## niobium(III) nitride (P-6m2), Fe_Nb
r2SCAN results
q_Bader(Fe): 0.83 e
μ(Fe): 2.91 Bohr magnetons
relaxation volume: -3.2 Å3
minimum Fe-N distance: 2.28 Å
minimum Fe-Nb distance: 2.82 Å

## chlorine interstitial defect in a-In-Zn-O, In/Zn = 2/1, site hosting it as a chloride ion at q = -1, Cl bound to two Zn (2.32, 2.35 Å) and one In (2.60 Å), Fermi energy at the conduction band edge, ½Cl2 reference
HISS results
remark: a learned potential made the glass; not checked against measurements; one site in one model; includes a lasting rearrangement of the glass
formation energy in charge state -1: -0.75 eV